Computed values

| Compound | Symmetry | System | Functional | Remark | Result |
|---|---|---|---|---|---|
| Fe5Rh | P-3m1 | - | r2SCAN | - | mean density of states in a window of roughly ±0.4 eV centred on EF 0.568 states/eV per atom; spin polarization P close to the Fermi level -46.76 %; maximum atom-resolved spin moment 2.884 Bohr magnetons |
| B4PAs2Sb | Cm | (010) surface plane, 3.4 Å film | r2SCAN | - | E_surf 1.04 J m⁻² |
| V5Al | Cmmm | (100) surface, 6.4 Å film | BEEF-vdW | - | mean density of states in a window of roughly ±0.2 eV centred on EF 1.285 states/eV per atom |
| Fe3Co4 | I4/mmm | (101) surface plane, 8.3 Å film | r2SCAN | - | vacuum work function 4.05 eV |
| Mg2ZrRh | P4mm | - | PBEsol | - | stiffness matrix element C13 59.47 GPa; stiffness matrix element C33 76.11 GPa; stiffness matrix element C44 58.62 GPa; isotropic Poisson ratio (VRH) 0.281; polycrystalline longitudinal sound velocity 4.650 km/s; S-wave velocity of the polycrystalline material 2.565 km/s |
| BeCdSe2 | I-42d | Vac_Cd[0] center, 32-atom cell | HSE06 | - | calculated largest spacing between adjacent energy levels near the Fermi level 1.513 eV; calculated E_gap (HOMO-LUMO) 0.613 eV; total magnetization of the cell 2 Bohr magnetons; maximum atom-resolved spin moment 0.308 Bohr magnetons |
| GeSi7 | P-4m2 | Vac_Ge[0] center, 64-atom cell | DD-RSH-CAM | doubtful | calculated largest spacing between adjacent energy levels near the Fermi level 0.238 eV; calculated E_gap (HOMO-LUMO) 0.238 eV; total magnetization of the cell 0.000 Bohr magnetons |
| Ta4W | I4/m | (100) surface plane, 3.6 Å film | LDA | - | vacuum work function 3.93 eV |
| ZrNi6Ge6 | P-31m | Zr_Ge[0] center (site 1 of 3), 39-atom cell, from the pure elements | r2SCAN | - | E_form 0.92 eV |
| NbMo2Se6 | Cm | - | r²SCAN+D3(BJ)-ATM | - | cell volume per atom 21.0 Å³/atom |
| Ba2CdB2O6 | C2/m | (100) surface, 8.5 Å film | PBEsol | - | electron affinity 1.56 eV |
| BaTiAs2O8 | C2/m | Si substituting for As, 1 in 8 | HISS | doubtful | calculated largest spacing between adjacent energy levels near the Fermi level 3.481 eV |
| La3Si2C2 | I4/mmm | - | PET-OMat-S (machine-learned potential) | - | cell volume per atom 21.6 Å³/atom |
| MgLa3Y2 | P4/mmm | (101) surface plane, 10.6 Å film | BLYP | doubtful: it includes the strain energy of another functional's geometry | E_surf 0.74 J m⁻² |
| Ni6SnTeSe | I4mm | (100) surface plane, 5.6 Å film | HSE06 | - | calculated VBM–CBM gap 0.00 eV |
| Cu3AgBi2O6 | P21/c | - | HSE06 | - | formation energy from the elements -0.61 eV per atom |
| Fe2Nb2O7 | C2/m | (010) surface plane, 12.1 Å film | PBEsol | - | E_surf 0.40 J m⁻² |
| Pd4AuIn3 | P4/mmm | - | rMS-RPBEl | - | mean density of states in a window of roughly ±0.4 eV centred on EF 0.369 states/eV per atom |
| Ag2InAlTe4 | I-4 | Cd substituting for In, 1 in 5 | r2SCAN | - | unit cell dimension a 6.428 Å; c-axis lattice parameter 12.50 Å; average distance from the dopant site to its 4 nearest neighbors 2.821 Å; volume change per atom -0.331 % |
| Ag5Sn | R32 | - | SevenNet-0 (machine-learned potential) | - | incompressibility 77 GPa |
| Cu3SiTe4 | I-42m | Co_Cu center (site 2 of 2), 1 in 12 | HSE06 | - | total magnetization of the cell 2.179 Bohr magnetons; maximum atom-resolved spin moment 2.466 Bohr magnetons |
| CuIn2AsS2 | I-4m2 | - | r²SCAN+D3(BJ) | - | cell volume per atom 23.2 Å³/atom |
| cubic Li2S | - | (110) surface plane, 22.1 Å film | HSE06@PBE | - | VBM depth below vacuum 6.13 eV |
| SnPb3Se2Te2 | Fmm2 | - | SCAN+rVV10 | doubtful: the gap is so narrow that the bands may be crossed or inverted | calculated VBM–CBM gap 0.09 eV |